DFT results

| Crystal | System | Method | Remark | Result |
|---|---|---|---|---|
| Cl occupying the oxygen site in underdense a-InGaZnO4 (ρ = 4.75 g cm⁻³) | O site, original bond lengths 1.80 Å (Ga), 1.91 Å (Zn), 2.10 Å (Zn), Fermi energy at the CBM, relative to ½Cl2 and ½O2 | r²SCAN | a learned potential made the glass; not checked against measurements; one site in one model; in a larger cell the conduction band may take its electrons | formation energy at charge -1 2.07 eV |
| gaseous [IrCl(cod)]2 | cod: 1,5-cyclooctadiene | PBE0-D3(BJ) | - | molecular dipole moment 0.01 D; energy of the highest occupied molecular orbital -5.91 eV; theoretical frontier orbital energy gap 5.04 eV; zero-point vibrational energy 975.2 kJ/mol; S°(298 K) 607 J/(mol K); calculated harmonic wavenumber of the strongest IR absorption band 3025 cm^-1 |
| rhombohedral GeTe | iridium substitutional on germanium (IrGe) | r2SCAN+rVV10 | - | QTAIM charge of the Ir atom with the defect in the +1 charge state -0.20 e; QTAIM charge of the Ir atom with the defect in the -3 charge state -0.73 e |
| gaseous TeH(SiMe3) | name: hydrido(trimethylsilyl)tellurium | ωB97X-D3(BJ) | - | Te–H distance (center to ligand) 1.653 Å; distance between Te and Si 2.486 Å; θ_H-Te-Si 92 deg |
| MnCl2(10-14) | reaction Mn(acac)2* → Mn vacancy + Mn(acac)2(g) at a top Mn atom (originally bonded to 5 Cl), periodic surface cell, 1.58 nm² in area | rev-vdW-DF2//r2SCAN+rVV10 | not checked against measurements | energy required for desorption of the etch product 1.87 eV |
| NH* + * → H* + N* on Si-terminated tetragonal MoSi2(112), with * a surface site | - | rev-vdW-DF2 | this method missed its lab check | activation energy (Ea) relative to the adsorbed reactant state 1.28 eV |
| bare Ru(0001) | reaction HfCp(NMe2)3 → C11H22HfN3* + H* (by C-H scission; HfCp(NMe2)3 = (cyclopentadienyl)tris(dimethylamido)hafnium) at a full inhibitor layer of N,N-dimethylaniline (bound by PhNMe2 → C8H10N* + ½ H2; 1.9 per nm²), 1.57 nm² cell, gas at 10 Pa | transition-state theory on optB88-vdW//r2SCAN+rVV10 | not checked against measurements; a product has no bond to the surface, and might desorb; assumes that the H is carried off; with estimated vibrations | log10 of the net turnover frequency in s⁻¹ at 150 °C, neglecting competing reactions -12.0; log10 of the net turnover frequency in s⁻¹ at 250 °C, neglecting competing reactions -11.0; log10 of the net turnover frequency in s⁻¹ at 350 °C, neglecting competing reactions -10.4 |
| trivalent silicon defect (neighbors: 2 Ge + 1 Si) near the interface of Si-lattice-matched strained Si0.75Ge0.25(001) with a HfO2-on-SiO2 dielectric | 0.6 Å into the Si0.75Ge0.25 from interface 4, the lower (001) face of Si0.75Ge0.25 against SiO2, total charge 0, reaction: Si• + NH3 → Si-NH2 + H | HSE06 | one path at one site in one model; the bonds that change differ from those named; the released atom ends up bonded, not free; not checked against measurements | forward activation energy 1.36 eV; activation energy of the reverse reaction 0.50 eV; ΔE_rxn 0.86 eV |